DFT results

Within SOGGA11, In4SSe5 (#8) is found to have a calculated lowest direct band-gap energy E_dir of 1.087 eV.
MnFe2Si3 (Cmmm) was studied in PBEsol, where its lowest optical phonon frequency at Γ (imaginary shown as negative) equals 199.3 cm⁻¹.
Cd3SSe3TeZn2 (#8) (+2% [010] uniaxial strain) was studied in CHGNet 0.3.0+D3(BJ) (machine-learned potential), where its lowest optical phonon frequency at Γ (imaginary shown as negative) equals 18.83 cm⁻¹.
Within SCAN, BaIn2S2Se2 (#66) (remark: doubtful: it includes the strain energy of another functional's geometry) is found to have an enthalpy of formation of -1.25 eV atom⁻¹.
Within r²SCAN, the cesium potassium copper arsenide CsK2Cu3As2 (#166) is found to have an a of 5.856 angstrom, a lattice constant c of 20.99 angstrom, a D_calc of 4.407 g/cc, an average distance from each atom to its closest neighbor of 2.777 angstrom, a distance from copper to the closest atom in its first coordination shell of 2.336 angstrom and a maximum distance from Cu to its first-shell neighbors of 2.336 angstrom.
WAlO4 (Cmmm) (-4.5% uniaxial strain along [001], other dimensions held) was studied in HSE06, where its calculated energy gap equals 0.00 eV.
Within PBEsol, the zirconium vanadium boride ZrV2B6 (#191) (lattice parameters set to NbV2B6 values) is found to have an intrinsic resistivity at 300 K of 7.8 μΩ cm.
Within HSE06, BaZnSiGe2 (I4mm) (remark: doubtful: it includes the strain energy of another functional's geometry) is found to have an enthalpy of formation of -0.28 eV atom⁻¹.